DFT results

PET-OMAD-S (machine-learned potential) gives SrCa2NSb in P4/mmm, No. 123 (remark: doubtful: the cell and its end members may not have kept one structure) an energy relative to the composition-weighted average of Ca3NSb and Sr3NSb in their Pm-3m forms of 17.29 meV per atom.